Calculated properties

PBEsol gives Mg3Zn4S7 (space group R3m) a Debye characteristic temperature from elastic data of 339.7 K.
PBEsol gives Zr3WN4 (space group Pmm2) a Debye characteristic temperature from elastic data of 611.0 K.
GFN1-xTB (tight binding) gives NaAg4I5 (space group I4/mmm) a Debye characteristic temperature from elastic data of 177.1 K.
r2SCAN gives BSi2As (space group I-42d) a Debye characteristic temperature from elastic data of 665.2 K.
PBEsol predicts that HfTiCN (space group Pmma) has a Debye characteristic temperature from elastic data of 575.0 K.
PBEsol predicts that Ag2SnCdCl6 (space group R3) has a Debye characteristic temperature from elastic data of 147.2 K.
PBEsol gives ordered InP0.25As0.25Sb0.5 (space group Pmm2) a Debye characteristic temperature from elastic data of 218.6 K.
PBEsol predicts that Mg2BeZnS4 (space group R3m) has a Debye characteristic temperature from elastic data of 373.1 K.
PBEsol gives ordered HgS0.25Se0.5Te0.25 (space group C2/m) a Debye characteristic temperature from elastic data of 171.2 K.
PBEsol gives SrTa2SO5 (space group Cm) a Debye characteristic temperature from elastic data of 314.1 K.
PET-OMat-S (machine-learned potential) gives Hf3Al4B2 (space group R32) a Debye characteristic temperature from elastic data of 402.8 K.
PET-OMAD-S (machine-learned potential) gives Zn4SSe2Te (space group Pmm2) a Debye characteristic temperature from elastic data of 267.9 K.
HSE06 predicts that BaAg2 (space group P6/mmm) has a Debye characteristic temperature from elastic data of 161.8 K.
PBEsol predicts that InGa5NPBi4 (space group Pmm2) has a Debye characteristic temperature from elastic data of 207.1 K.
PBEsol gives InGaNAs (space group Pmc2_1) a Debye characteristic temperature from elastic data of 327.5 K.
PBEsol predicts that MoGeSi (space group I4mm) has a Debye characteristic temperature from elastic data of 632.6 K.
r2SCAN predicts that orthorhombic calcium dichloride (space group Pnnm) has a Debye characteristic temperature from elastic data of 271.8 K.
PBEsol predicts that InAl2BSb4 (space group R3m) has a Debye characteristic temperature from elastic data of 255.4 K.
PBEsol gives yttrium selenide fluoride (space group P6_3mc) a Debye characteristic temperature from elastic data of 289.0 K.
PET-OMat-S (machine-learned potential) predicts that InGa2Sb3 (space group C222_1) has a Debye characteristic temperature from elastic data of 216.1 K.
PBEsol gives Rb2ZrF4Cl2 (space group C2/m) a Debye characteristic temperature from elastic data of 185.1 K.
PET-MAD-S 1.6 (machine-learned potential) gives In5GaN6 (space group C222) a Debye characteristic temperature from elastic data of 405.6 K.
PBEsol predicts that InBiO4 (space group C2/c) has a Debye characteristic temperature from elastic data of 344.9 K.
GAM predicts that CdInPSe (space group R3m) has a Debye characteristic temperature from elastic data of 238.6 K.